Calculated properties

Within r2SCAN+rVV10, cubic rocksalt (B1) ZnO with sodium and gallium substituting 16.7% and 16.7% of the cations, respectively (stress-free, one quasi-random Zn32Na8Ga8O48 cell) is found to have an effective number of nearest neighbors of Zn of 5.7, an average bond length of Zn of 2.125 angstrom, an effective number of nearest neighbors of Ga of 5.8, an average bond length of Ga of 2.013 angstrom, an effective number of nearest neighbors of Na of 5.9 and an average bond length of Na of 2.247 angstrom.
A Si_Hf-Si_Hf pair in o-hafnium dioxide in Pca21, #29 (charge -1, spin 1/2, about C1 symmetry, nucleus: Hf with 7 O at 2.05 to 2.68 Å, 3.24 Å from the atom with the most spin) was studied in DD-PBE0 on HSE06 geometries (remark: this charge is never the stable one; the electron may be partly the host's own), where its net spin within the atom's Voronoi cell equals 0.006 electrons.
Within HISS, a F_O-V_O pair in quartz (silicon dioxide) in P3221, #154 (net spin 1 μB at charge +2 and 0 μB at charge +1, in a metastable form at charge +2) (remark: one charge is never the lowest (negative U); the pair isn't bound at some charges) is found to have a configuration-coordinate difference ΔQ between the q = +2 and q = +1 equilibrium geometries of 4.53 amu^½ Å and a largest atomic displacement between the +2 and +1 charge states of 0.50 angstrom.
La on Hf's site next to P on Si's site in HfSiO4 in I41/amd (charge -1, spin 1/2, about C1 symmetry, nucleus: Hf with 8 O at 2.11 to 2.27 Å, 3.68 Å from the atom with the most spin) was studied in PBEsol on HSE06 geometries (remark: this charge is never the stable one), where its net spin within the atom's Voronoi cell equals 0.012 electrons.
the reaction ScCp2Cl* → Sc(cyclo[CCHCHCHCH])CpCl* + H* on Al/Sc-terminated Al3Sc(111) precovered with 10.3 H per nm² (2.03 nm² cell) was studied in harmonic transition-state theory on RPBE//rev-vdW-DF2 (remark: any barrier to entering the layer is left out; may be too fast, as any rise to the separated fragments isn't counted), where its log10 of the reactive sticking probability at 300 °C, assuming no blocking by the layer equals -19.9.
Within RPBE, diffusion of the interstitial H along the coincidence interface of B20 CoSi(001) with Ti-terminated TiN(111) (matched at 6:15 surface cells, rotated by 0°, TiN strained by 1.5% and -2.4%) (remark: the same calculation in r2SCAN missed its lab check; an idealized interface; not relaxed in its magnetic state; the interface was relaxed in a higher electronic state) is found to have an energy change on moving the defect from bulk CoSi to the boundary (negative if energetically favourable) of -1.08 eV.
Within HSE, Cd on Ga's site next to Mn on Ga's site in wurtzite GaN in P63mc (charge +1, spin 1, about Cs symmetry) is found to have a spin population summed over all Cd atoms of 0.00 electrons, a spin population summed over all Ga atoms of 0.10 electrons, a spin population summed over all Mn atoms of 2.21 electrons and a spin population summed over all N atoms of -0.31 electrons.
The W_Hf defect in HZO in Pc, #7 (polar orthorhombic phase, Hf and Zr in alternate (001) planes, charge -2, spin 1, about C1 symmetry, nucleus: Zr with 7 O at 2.04 to 2.27 Å, 3.42 Å from the atom with the most spin) was studied in DD-PBE0 on HSE06 geometries (remark: hardly checked against measurements for such a metal; this charge is never the stable one; the isotropic part lacks core polarization), where its anisotropic component (A∥ − A_iso)/2 of the ⁹¹Zr hyperfine tensor equals 0.46 MHz.
The band of the bend of GeH bonded to Ge and two Si (2 modes per cell) at the reacting site after the step PH3(g) → PH2* + H* (at two bonded surface atoms (bare Ge and bare Ge)) on otherwise H-covered Si(110) (1.3 nm² cell) was studied in rev-vdW-DF2 (remark: not checked against measurements; the product may have lower forms), where its absolute IR intensity A per cell (E-field perpendicular to the surface) equals 1.2 km/mol.
Si (Fd-3m) with Mg on 1.56% of the Si sites (7.7×10²⁰ cm⁻³) (periodic array of neutral dopants, at the undoped r2SCAN lattice, no spin-orbit coupling) was studied in TASK on r2SCAN geometries (remark: not checked against measurements; its carriers are neither clearly free nor bound), where its magnetic moment per dopant atom equals 1.76 μB, its local magnetic moment of Mg equals 0.05 μB and its magnetic moment on the nearest neighbors of Mg equals 0.37 μB.
Within r2SCAN on HSE06 geometries, a Hf_Al-V_Al pair in 2H-aluminum nitride (charge -1, spin 1/2, about C1 symmetry, nucleus: N with 3 Al at 1.87 to 1.89 Å, with the most spin) (remark: in a test radical the isotropic part was over 25% off the all-electron value) is found to have an isotropic part of the nitrogen-14 hyperfine tensor of 50.0 MHz and a dipolar hyperfine coupling T of ¹⁴N (A∥ = A_iso + 2T) of 36.0 MHz.
Within LDA on r2SCAN+rVV10 geometries, the Mo/o-ZrO2/Mo stack in short circuit ((001)-oriented Pca2_1 film, (110)-oriented metal) (8 cation planes thick, bcc Mo strained to fit the film, abrupt single-domain model, polarization counted from cubic fluorite, with 1/2 O added and 1/2 H added for each outermost cation at its top interface, polarized away from the top interface) (remark: the same calculation in HSE06 missed its lab check) is found to have an n-type Schottky barrier with polarisation pointing away from the interface of 0.98 eV, a Schottky barrier for electrons Φ_Bn (P toward the contact) of 1.11 eV, a depth of the valence-band maximum below the electrode Fermi level (P away from the interface) of 2.82 eV and a φ_Bp at the interface where P points from the film into the electrode of 2.69 eV.
The step running along [0-11] that results from misorientation towards (100) on the (211) surface of tungsten in Im-3m, #229 (unreconstructed, one layer high, from the vicinal (12 5 5) surface with terraces 15.5 Å wide) was studied in GGA-PBEsol (remark: the same calculation in r2SCAN+rVV10 missed its lab check; depends on the convention for the terraces' area, here their perpendicular projection), where its step energy per repeat unit along the edge equals 670 meV and its E_step per unit length equals 150.2 meV/Å.
Within CCSD(T)//ωB97X-D3(BJ), the gas-phase ion-pair formation e⁻ + Zr(MeCp)Me → ZrMe⁺ + MeCp⁻ + e⁻ (remark: not checked against measurements) is found to have a thermodynamic energy threshold E_thr at 0 K of 9.20 eV.
An O atom (bonded to 1 In and 2 Ga; to 2 In and 2 Ga without the defect; 2.91 Å from the defect) at an O vacancy (charge 0; the missing O was bonded to 2 In and 2 Ga; nearest metals In at 1.8 Å, Ga at 1.8 Å, In at 2.1 Å, Ga at 2.3 Å and Ga at 3.7 Å) in a-In-Ga-O (cation ratio In:Ga = 2:1) was studied in LAK on r2SCAN geometries (remark: such values missed their lab check; a learned potential made the glass), where its ¹⁷O quadrupole coupling C_Q (eQV_zz/h) equals -3.44 MHz.
Within RPBE//rev-vdW-DF2, the reaction MoCp2Cl2(g) + H2O2(g) → Mo(s) + 5/3 CpH(g) + 5/3 CO(g) + 1/6 O2(g) + 2 HCl(g) (remark: this method missed its lab check, putting depositions too far uphill) is found to have a ΔE_el for the reaction of 0.10 eV, a ΔG at 200 °C with each gas at 1 bar of -2.94 eV, a ΔG at 300 °C with each gas at 1 bar of -3.49 eV and a ΔG at 400 °C with each gas at 1 bar of -4.03 eV.
Within PBEsol on r2SCAN geometries, dissolved Cr in WC in P-6m2 (rich limits set by the pure elements or spontaneous vacancies, ignoring other compounds) (remark: not checked against measurements) is found to have an activation energy for interstitial diffusion at equilibrium under W-rich conditions, referenced to the most stable site of 9.42 eV and an activation energy for interstitial diffusion at equilibrium under C-rich conditions, referenced to the most stable site of 9.92 eV.
The reaction N-H* + N-Si(NH2)3* → (N)2Si(NH2)2* + NH3 (condensation; following N-H* + SiCl4 → N-SiCl3* + HCl and then N-SiCl3* + NH3 → N-SiCl2(NH2)* + HCl and then N-SiCl2(NH2)* + NH3 → N-SiCl(NH2)2* + HCl and then N-SiCl(NH2)2* + NH3 → N-Si(NH2)3* + HCl; the grafted Si is bonded to one NH of the surface) on (0001) surface of β-Si3N4 covered with NH2 (6.0 nm⁻²) and NH (6.0 nm⁻²) (1.50 nm² cell) was studied in RPBE//r2SCAN+rVV10 (remark: not checked against measurements; a higher saddle may lie on the way), where its activation energy equals 2.47 eV.
Within PBEsol ΔSCF on r2SCAN+rVV10 geometries, a Cl atom (bonded to 3 Ag of the surface) of the adsorbed product of the step TiCl4 → TiCl3* + Cl* on bare Ag(111) surface (coverage 0.87 per nm²) (remark: not checked against measurements; the product may have lower forms) is found to have a Cl 2p3/2 BE shift (after adding the work function of the surface without adsorbates, reference: Cl attached to Ti in TiCl4 vapor) of -3.75 eV.
Within HSE06-D3(BJ)//r2SCAN+rVV10 with a CCSD(T) cluster correction, the reaction Si-H* + InMe3 → Si-InMe2* + CH4 (ligand exchange on a hydrogen-ended surface) on 4H-SiC(0001), with one H on each top Si atom (0.98 nm² cell) (remark: not checked against measurements; on the hexagonally stacked one of this polytype's two terraces) is found to have an activation energy from the adsorbed state of 1.96 eV, a relative energy of the TS (separated reactants = 0) of 1.41 eV, a transition-state energy relative to the adsorbed products of 2.61 eV and an effective activation barrier E_eff (maximum height of any state above any preceding state, desorption included) of 1.96 eV.
W-site-doped 2H-WSe2 (P63/mmc) with an atomic ratio Zr/(W + Zr) of 4.17% (6.7×10²⁰ cm⁻³) (bulk layered crystal, periodic array of neutral dopants, at the undoped r2SCAN+rVV10 lattice, no spin-orbit coupling) was studied in LAK on r2SCAN+rVV10 geometries (remark: the same calculation in HSE06 missed its lab check; the sampled k-points may miss some valleys), where its m*_opt (undoped host + jellium, same hole concentration) equals 0.842 m_e and its unscreened plasma energy of the undoped host at the same hole concentration with a jellium background equals 1.48 eV.
Within transition-state theory on ωB97M-V//r2SCAN+rVV10, the reaction O-H* + Si2Cl6 → O-Si(SiCl3)Cl2* + HCl (first ligand exchange; SiCl3 = trichlorosilyl) on amorphous InGaZnO4 with an areal OH density of 6.9 groups/nm² (1.16 nm² cell) (remark: r2SCAN+rVV10 missed its lab check on barriers; a barrierless path may exist; a higher saddle may lie on the way; a lower path may exist; one patch of a glass that a learned potential made) is found to have a base-10 logarithm of the per-site rate (s⁻¹, per free site) of barrier crossing from the gas at 1 Torr and 300 °C of 4.2 and a base-10 logarithm of the per-site rate (s⁻¹, per free site) of barrier crossing from the gas at 1 Torr and 400 °C of 3.5.
SiH2I2 adsorbed on the Si-terminated (111) face of C54-type TiSi2 after preadsorption of 15.4 F atoms per nm² (1.36 nm² cell) was studied in rev-vdW-DF2 (remark: the surface itself rearranges; the layer rearranges into a lower form than its reference; the layer has a lower arrangement that the search missed; may include a further rebuilding of the surface), where its net adsorbate charge (Bader partitioning of the electron density) equals 0.08 e, its ΔΦ_ads equals -0.05 eV and its highest unscaled harmonic adsorbate frequency ω_max equals 2189 cm^-1.
Within ωB97M-V/SMD//B3LYP-D4, the aqueous cleavage of the Si-H bond of Si(OH)3-H by F⁻ with NH4⁺ (3 further explicit waters, etchant at 1 mol/L, its parts already together, associative path) (remark: this method missed its lab check; the change with temperature is unreliable) is found to have an activation free energy at 80 °C (largest rise from the reactants or any earlier minimum) of 86.1 kJ mol⁻¹ and a log10 of the Eyring rate constant per bond (s⁻¹) at 80 °C and 1 M preassociated etchant of 0.1.
Within PBEsol on rescaled r2SCAN geometries, the V_N–C complex in AlTi2N in P63/mmc, #194 (C next to 6 Ti, including the vacancy's formation, C taken from diamond, removed N referred to the pure element) (remark: not checked against measurements) is found to have an energy of solution ΔE_sol (ZPE not included) of 1.96 eV.
Within r2SCAN ΔSCF, a Zn atom (neighbours O at 1.94, 1.95, 1.97 and 2.05 Å; nearest metal Zn at 2.74 Å) in amorphous Ga-Zn oxide (Ga:Zn = 1:2) (defect-free, quenched sample 5) (remark: not checked against measurements; a learned potential made the glass) is found to have a ΔBE(Zn 2p) relative to the Zn mean in the defect-free film of 0.20 eV.
wurtzite GaN with Zn on 8.33% of the cation sites and Hf on 8.33% of the cation sites ((0001) film at -2% biaxial strain, one quasi-random Ga40Zn4Hf4N48 cell, lowest unconstrained path found for polarization reversal in 48 formula units) was studied in HSE06 on r2SCAN+rVV10 geometries (remark: not checked against measurements), where its polarization reversal barrier equals 104.9 meV per formula unit.
An In atom (neighbours O at 2.10, 2.11, 2.15 and 2.19 Å; H at 1.90 Å; nearest metal Zn at 3.22 Å; 1.9 Å from the defect) at an O vacancy holding two H (charge +2; as one H on metal and a hydroxyl; the missing O was bonded to 3 In and 1 Zn; nearest metals In at 2.2 Å, In at 2.4 Å, Zn at 2.5 Å, In at 3.1 Å and In at 3.2 Å) in amorphous In-Ga-Zn-O (In:Ga:Zn = 1:3:6) was studied in r²SCAN (remark: not checked against measurements; a learned potential made the glass; without the cell's charged background, about 0.2 eV higher per unit of positive charge; with the core hole its sign may differ), where its initial-state ΔBE(In 1s) vs. the In mean in the defect-free film equals 0.51 eV and its initial-state In 1s core-level shift (CLS) from the same atom's binding energy in the pristine structure equals 0.23 eV.
Within a mean-field microkinetic model on optB88-vdW//rev-vdW-DF2 (worse than guessing on published processes), thermal ALD of Ir on Ir(111) from Ir(hfac)(CO)2, then O2, then H2 (doses: 10 Pa for 2 s then 100 Pa for 10 s then 100 Pa for 10 s, with 5 s purges, hfac: hexafluoroacetylacetonate) (remark: this model missed its lab check; the model has no sink for the precursor's carbon, so any that stays limits growth) is found to have a lower limit of the ALD temperature window (scanned from 50 to 400 °C) of 150 °C.
Within BEEF-vdW + harmonic transition-state theory on rescaled rev-vdW-DF2 geometries and vibrations, outward diffusion of H at the ferromagnetic Co(0001) surface (the most weakly bound atom of an adsorbed layer of 10.5 H atoms/nm² (5 per cell), with the others left on the surface, from its most stable site up to 2.15 Å deep to that on the surface, no tunneling) (remark: not checked against measurements) is found to have a log₁₀ k (T = 200 °C, k in s⁻¹) of 10.8, a log₁₀ k (T = 300 °C, k in s⁻¹) of 11.2 and a log₁₀ k (T = 400 °C, k in s⁻¹) of 11.5.
An Al atom (bonded to 4 O at 1.77 to 1.88 Å; 2.6 Å from the defect's centre; 2.5 Å into the amorphous Al2O3 from the electrode's outer plane) at H on O's site (1.0 Å outside the electrode's outer plane) in a stack of Mo(110)–amorphous Al2O3–Mo(110) junction with O added at an areal density of 6.2 nm⁻² was studied in PBEsol ΔSCF on r2SCAN geometries (remark: atoms' shifts narrowly missed their lab check; one small model of the interface; the stack has a lower, rebuilt form; the frozen core made Al's shifts 12% off in test molecules), where its Al 2p chemical shift relative to the same atom in the absence of the defect equals -0.14 eV, its ΔE_B^initial(Al 2p) vs. the same atom without the defect equals 0.05 eV and its core-hole screening contribution to the Al 2p shift with respect to the same atom in the absence of the defect equals -0.19 eV.
Within r²SCAN, a P_S-V_Mo pair in 2H-molybdenum(IV) sulfide in P63/mmc, #194 (2H polytype, at the measured lattice, charge -3, C1 but nearly Cs symmetry, atom: the defect's P, with 1 S and 2 Mo as neighbours) (remark: the structure may be metastable in r2SCAN) is found to have an on-site IFC along the stiffest principal axis (rest of the lattice fixed) of 18.3 eV/Å², a self-force constant along the middle principal axis with the rest of the lattice frozen of 8.98 eV/Å² and a self-force constant along the softest principal axis with the rest of the lattice frozen of 5.44 eV/Å².